Sc2Zr2GeO6(BO3)2 (C2), (112) surface / DFT-r2SCAN / surface energy: 1.3 J/m²
Cs2SnO3 (010) surface (C2/m) / DFT-r2SCAN / surface energy: 0.2 J/m²
MgHgAuAlO4 (P2/m) / DD-r2SCANH with spin-orbit coupling / calculated band gap: 1.9 eV
AgCuHgGaS4 (I-4), wavelength: 1064, thickness: 10 / r2SCAN, for the best-conducting or the mean polarisation / energy of the lowest plasmon for the best-conducting or the mean polarisation: 1.34 eV
Mg3Cd5Se16 (P1), temperature: 300 / r2SCAN+rVV10 / lattice thermal conductivity in its best direction at 300 K by the Boltzmann equation in r2SCAN: 1.54 W/(m K) / mean lattice thermal conductivity with one isotope of each element at 300 K by the Boltzmann equation in r2SCAN: 1.46 W/(m K) / share of the heat-carrying phonons' scattering that is by four-phonon collisions at 300 K by the Boltzmann equation in r2SCAN: 7.1 % / free path beyond which half of the heat is carried at 300 K by the Boltzmann equation in r2SCAN: 43.3 nm / lattice thermal conductivity along a at 300 K by the Boltzmann equation in r2SCAN: 1.37 W/(m K) / lattice thermal conductivity along b at 300 K by the Boltzmann equation in r2SCAN: 1.45 W/(m K)
Sr7LaTa6V2O24 (R32), wavelength: 555, thickness: 200 / r2SCAN, from the optical spectrum / plasma energy of the free electrons: 2.18 eV
Sr2ZrGeO6 (Fm-3m) / PBE0, of the electrons alone, at long wavelengths / birefringence: 0.000 / refractive index: 1.973
NaMgBi (Pbca) / DFT-r2SCAN / energy of formation: -0.5 eV per atom
Pb15Ti16SnO48 (P4mm) / DFT-r2SCAN / shear modulus: 44 GPa / Young's modulus: 110 GPa
K3Ga3Sn12Ge8 (211) surface (Pm-3n) / DFT-r2SCAN / surface energy: 0.7 J/m²
LaSm3O4Te2 (P4mm) / DFT-HSE06 (remark: 4f levels left out) / calculated least direct gap: 2.81 eV
Fe14GaAl (111) surface (Cmmm) / DFT-r2SCAN / surface energy: 2.3 J/m²
Hg2Ni3TeO8 (R-3m) / Boltzmann equation in r2SCAN+U / share of the lattice thermal conductivity that is tunnelling between modes in r2SCAN+U at 300 K: 11 % / mean width of the phonons, as a share of their frequency, in r2SCAN+U at 300 K: 3.3 %
Rb2Ba2SbP (P-6m2) / DFT-r2SCAN / volume: 37 Å³ per atom
K2FeAlO4 (I-4) / r2SCAN+U / shear modulus: 29 GPa / Young's modulus: 75 GPa
LuAgMg4S6 (Fddd), temperature: 300 / Boltzmann equation in PET-MAD, on a structure that the potential relaxed and DFT didn't / share of the heat-carrying phonons' scattering that is by four-phonon collisions at 300 K by the Boltzmann equation in a learned potential: 13.0 % / free path beyond which half of the heat is carried at 300 K by the Boltzmann equation in a learned potential: 12.2 nm / lattice thermal conductivity along a at 300 K by the Boltzmann equation in a learned potential: 1.58 W/(m K) / lattice thermal conductivity along b at 300 K by the Boltzmann equation in a learned potential: 1.20 W/(m K) / lattice thermal conductivity along c at 300 K by the Boltzmann equation in a learned potential: 1.68 W/(m K)